Calculated properties

When Be on Si's site next to Be on Si's site in 4H-SiC (P63mc) (in its lowest form at each charge) is calculated with HSEsol (remark: not checked against measurements), the lowest principal elastic dipole moment at charge 0 (positive sign: defect expands the lattice) is -7.6 eV, the middle principal value of the elastic dipole tensor Pij at q = 0 (positive = expands the crystal) is -2.0 eV and the elastic dipole tensor, max. principal value (q = 0, > 0 for expansion) is 6.2 eV.
We ran rev-vdW-DF2//r²SCAN+rVV10 on the etch step (*O)3Si(OH) + HCl(g) → (*O)3SiCl + H2O(g) (HCl replacing OH) on amorphous SiO2 with 2.1 OSiMe3 and 2.1 OH per nm² (at the Si that starts bonded to O at 1.60, O at 1.61, O at 1.62 and O at 1.65 Å, whose 1.62 Å bond breaks, 1.45 nm² cell) (remark: r2SCAN+rVV10 missed its lab check on barriers; one patch of a glass that a learned potential made; one site of one small amorphous model) and found that its forward barrier from the adsorbed state is 1.23 eV, its barrier height relative to the separated reactants is 0.95 eV, its reverse activation barrier with respect to the adsorbed final state is 0.49 eV and its overall energy barrier (largest increase from any state to a subsequent one, including desorption) is 1.23 eV.